Simulation summary

Task: estimate the r2SCAN result for a Ga atom (neighbours O at 1.83, 1.84 and 1.88 Å; H at 1.65 Å; nearest metal In at 3.02 Å; 1.65 Å from the defect) at an O vacancy holding one H (charge +1; as H on metal; the missing O was bonded to 2 In, 1 Ga and 1 Zn; nearest metals Ga at 1.8 Å, In at 2.2 Å, In at 2.6 Å, Zn at 3.6 Å and Zn at 3.7 Å) in low-density amorphous structure of InGaZnO4 at 5.53 grams per cubic centimetre (remark: not checked against measurements; a learned potential made the glass; includes a lasting rearrangement of the glass; without the cell's charged background, about 0.2 eV higher per unit of positive charge; with the core hole its sign may differ).
Answer: Ga 1s binding energy shift without final-state effects, relative to the Ga average in the defect-free film 0.09 eV and initial-state Ga 1s core-level binding energy shift relative to the same atom in the defect-free structure 0.14 eV